DFT results

* hexagonal TaNbInC in P-6m2, #187: SG4 density of states N(E) averaged over approximately E_F ± 0.2 eV 0.420 states/eV per atom
* MoZn3 in Pm-3m, (111) surface, 6.6 Å film: PBEsol density of states N(E) averaged over approximately E_F ± 0.2 eV 0.900 states/eV per atom
* orthorhombic NbCo in Pnma, #62, (001) face, 5.0 Å thick: r2SCAN density of states N(E) averaged over approximately E_F ± 0.2 eV 0.730 states/eV per atom
* orthorhombic LaScC in Pmmn, #59, (010) face, 13.7 Å thick: r²SCAN+SOC density of states N(E) averaged over approximately E_F ± 0.2 eV 0.761 states/eV per atom